Simulation summary

With r2SCAN, we obtain for LaGaAl2O6 [P-1] (remark: doubtful: the cell and its end members may not have kept one structure) an enthalpy of mixing ΔH<sub>mix</sub> from the P21/m end members LaAlO<sub>3</sub> and GaAlO<sub>3</sub> of 13.55 meV/atom.

Calculations on the (010) surface of Ba2SrIn2As4 [C2/m] (4.3 Å film) with PBEsol yield an ionization potential (IP) of 2.83 eV.